Simulation summary

At the transition-state theory with Eckart tunneling on PBE0-D3(BJ)//ωB97X-D3(BJ) level, the insertion reaction SiCl(CH₃)₃ + SiHCl → CH₃Si(CH₃)₂SiHCl₂ in the gas phase (remark: the same calculation in ωB97M-V missed its lab check on rates; may be far slower at low pressure) shows a log10 of the high-pressure-limit rate constant (cm³ molecule⁻¹ s⁻¹) at 100 °C of -14.6, a log10 of the high-pressure-limit rate constant (cm³ molecule⁻¹ s⁻¹) at 200 °C of -14.6, a log10 of the high-pressure-limit rate constant (cm³ molecule⁻¹ s⁻¹) at 300 °C of -14.6 and a log10 of the high-pressure-limit rate constant (cm³ molecule⁻¹ s⁻¹) at 400 °C of -14.6.
According to transition-state theory with Eckart tunneling on r²SCAN-D4//ωB97X-D3(BJ), the protonolysis reaction GeCl₄(g) + H₂O₂(g) → GeCl₃OOH(g) + HCl(g) (remark: the same calculation in ωB97M-V missed its lab check on rates) has a log10 of the high-pressure-limit rate constant (cm³ molecule⁻¹ s⁻¹) at 100 °C of -24.3, a log10 of the high-pressure-limit rate constant (cm³ molecule⁻¹ s⁻¹) at 200 °C of -22.0, a log10 of the high-pressure-limit rate constant (cm³ molecule⁻¹ s⁻¹) at 300 °C of -20.5 and a log10 of the high-pressure-limit rate constant (cm³ molecule⁻¹ s⁻¹) at 400 °C of -19.4.
According to transition-state theory with Eckart tunneling on r²SCAN-D4//ωB97X-D3(BJ), the gas-phase insertion WH2Cp2 + SiHCl → WH(SiH2Cl)Cp2 (remark: the same calculation in ωB97M-V missed its lab check on rates; overstated, as the saddle lies below the reactants; may be far slower at low pressure) has a log10 of the high-pressure-limit rate constant (cm³ molecule⁻¹ s⁻¹) at 100 °C of -9.5, a log10 of the high-pressure-limit rate constant (cm³ molecule⁻¹ s⁻¹) at 200 °C of -9.7, a log10 of the high-pressure-limit rate constant (cm³ molecule⁻¹ s⁻¹) at 300 °C of -10.2 and a log10 of the high-pressure-limit rate constant (cm³ molecule⁻¹ s⁻¹) at 400 °C of -10.8.
At the transition-state theory with Eckart tunneling on PW6B95-D3(BJ)//ωB97X-D3(BJ) level, the oxidative addition reaction Rh(acac)(g) + HF(g) → RhH(acac)F(g) (acac: acetylacetonate) (remark: the same calculation in ωB97M-V missed its lab check on rates; a ground state's spin is unsure; needs a change of spin, so may be far slower; another path, which needs no crossing of spins, may set the rate; may be far slower at low pressure) shows a singlet-channel log₁₀[k∞(100 °C)/(cm³ molecule⁻¹ s⁻¹)] of -13.3, a singlet-channel log₁₀[k∞(200 °C)/(cm³ molecule⁻¹ s⁻¹)] of -13.3, a singlet-channel log₁₀[k∞(300 °C)/(cm³ molecule⁻¹ s⁻¹)] of -13.3 and a singlet-channel log₁₀[k∞(400 °C)/(cm³ molecule⁻¹ s⁻¹)] of -13.3.
According to transition-state theory with Eckart tunneling on PW6B95-D3(BJ)//ωB97X-D3(BJ), the gas-phase protolysis Ta(CH3O)4(NH2) + NH3 → Ta(CH3O)3(NH2)2 + CH3OH (remark: the same calculation in ωB97M-V missed its lab check on rates) has a log10 of the high-pressure-limit rate constant (cm³ molecule⁻¹ s⁻¹) at 100 °C of -18.4, a log10 of the high-pressure-limit rate constant (cm³ molecule⁻¹ s⁻¹) at 200 °C of -17.5, a log10 of the high-pressure-limit rate constant (cm³ molecule⁻¹ s⁻¹) at 300 °C of -16.9 and a log10 of the high-pressure-limit rate constant (cm³ molecule⁻¹ s⁻¹) at 400 °C of -16.4.
At the transition-state theory with Eckart tunneling on PW6B95-D3(BJ)//ωB97X-D3(BJ) level, the gas-phase ligand exchange PtF6 + In(CH3)3 → Pt(CH3)F5 + In(CH3)2F (remark: not checked against measurements; in ωB97M-V at 300 °C it's limited by collisions, so only an upper bound; one step's saddle wasn't found in DFT; overstated, as the saddle lies below the reactants; the pair may be trapped as a complex; strong spin-orbit coupling is left out) shows a log10 of the high-pressure-limit rate constant (cm³ molecule⁻¹ s⁻¹) at 100 °C of -9.7, a log10 of the high-pressure-limit rate constant (cm³ molecule⁻¹ s⁻¹) at 200 °C of -9.6, a log10 of the high-pressure-limit rate constant (cm³ molecule⁻¹ s⁻¹) at 300 °C of -9.6 and a log10 of the high-pressure-limit rate constant (cm³ molecule⁻¹ s⁻¹) at 400 °C of -9.5.
At the transition-state theory with Eckart tunneling on ωB97M-V//ωB97X-D3(BJ) level, the protonolysis reaction TiCl₄(g) + PH₃(g) → Ti(PH₂)Cl₃(g) + HCl(g) (remark: this method missed its lab check on rates) shows a log10 of the high-pressure-limit rate constant (cm³ molecule⁻¹ s⁻¹) at 100 °C of -34.8, a log10 of the high-pressure-limit rate constant (cm³ molecule⁻¹ s⁻¹) at 200 °C of -30.1, a log10 of the high-pressure-limit rate constant (cm³ molecule⁻¹ s⁻¹) at 300 °C of -27.0 and a log10 of the high-pressure-limit rate constant (cm³ molecule⁻¹ s⁻¹) at 400 °C of -24.7.
According to transition-state theory with Eckart tunneling on PBE0-D3(BJ)//ωB97X-D3(BJ) (ωB97X-V for some structures), the ligand-exchange pathway from WH₃(O)F + SiH₄ to WH₄(O) + SiH₃F in the gas phase (remark: not checked against measurements) has a log10 of the high-pressure-limit rate constant (cm³ molecule⁻¹ s⁻¹) at 100 °C of -20.7, a log10 of the high-pressure-limit rate constant (cm³ molecule⁻¹ s⁻¹) at 200 °C of -19.2, a log10 of the high-pressure-limit rate constant (cm³ molecule⁻¹ s⁻¹) at 300 °C of -18.1 and a log10 of the high-pressure-limit rate constant (cm³ molecule⁻¹ s⁻¹) at 400 °C of -17.4.
At the transition-state theory with Eckart tunneling on PW6B95-D3(BJ)//ωB97X-D3(BJ) (ωB97X-V for some structures) level, the ligand-exchange pathway from Mo(CH₃)F₅ + Al(CH₃)₃ to Mo(CH₃)₂F₄ + Al(CH₃)₂F in the gas phase (remark: not checked against measurements; overstated, as the saddle lies below the reactants) shows a log10 of the high-pressure-limit rate constant (cm³ molecule⁻¹ s⁻¹) at 100 °C of -9.9, a log10 of the high-pressure-limit rate constant (cm³ molecule⁻¹ s⁻¹) at 200 °C of -10.9, a log10 of the high-pressure-limit rate constant (cm³ molecule⁻¹ s⁻¹) at 300 °C of -11.6 and a log10 of the high-pressure-limit rate constant (cm³ molecule⁻¹ s⁻¹) at 400 °C of -12.1.
At the transition-state theory with Eckart tunneling on PBE0-D3(BJ)//ωB97X-D3(BJ) level, the homogeneous gas-phase silylation step ReF₆ + Si₂Cl₆ → Re(SiCl₃)F₅ + SiCl₃F (remark: not checked against measurements; strong spin-orbit coupling is left out) shows a log10 of the high-pressure-limit rate constant (cm³ molecule⁻¹ s⁻¹) at 100 °C of -48.9, a log10 of the high-pressure-limit rate constant (cm³ molecule⁻¹ s⁻¹) at 200 °C of -41.9, a log10 of the high-pressure-limit rate constant (cm³ molecule⁻¹ s⁻¹) at 300 °C of -37.2 and a log10 of the high-pressure-limit rate constant (cm³ molecule⁻¹ s⁻¹) at 400 °C of -34.0.
According to transition-state theory with Eckart tunneling on r²SCAN-D4//ωB97X-D3(BJ), SiH₂(CH₃)(N(CH₃)₂)(g) + BH₃(g) → SiH₃N(CH₃)₂(g) + BH₂CH₃(g) (remark: not checked against measurements) has a log10 of the high-pressure-limit rate constant (cm³ molecule⁻¹ s⁻¹) at 100 °C of -16.8, a log10 of the high-pressure-limit rate constant (cm³ molecule⁻¹ s⁻¹) at 200 °C of -16.3, a log10 of the high-pressure-limit rate constant (cm³ molecule⁻¹ s⁻¹) at 300 °C of -15.9 and a log10 of the high-pressure-limit rate constant (cm³ molecule⁻¹ s⁻¹) at 400 °C of -15.6.
According to transition-state theory with Eckart tunneling on PW6B95-D3(BJ)//ωB97X-D3(BJ), the gas-phase silylation Co(Me-amd)2 + Si2H6 → Co(Me-amd)(SiH3) + SiH3N(C(CH3)(NCH3))(CH3) (Me-amd: N,N'-dimethylacetamidinate) (remark: not checked against measurements) has a log10 of the high-pressure-limit rate constant (cm³ molecule⁻¹ s⁻¹) at 100 °C of -18.9, a log10 of the high-pressure-limit rate constant (cm³ molecule⁻¹ s⁻¹) at 200 °C of -18.2, a log10 of the high-pressure-limit rate constant (cm³ molecule⁻¹ s⁻¹) at 300 °C of -17.7 and a log10 of the high-pressure-limit rate constant (cm³ molecule⁻¹ s⁻¹) at 400 °C of -17.4.